ScAl2N3 [P3m1, no. 156], P = 12 GPa by GGA-PBEsol → atomic volume 11.0 Å^3/atom
Ti2Cr [Cmcm, no. 63], P = 8 GPa by GGA-PBEsol → atomic volume 13.8 Å^3/atom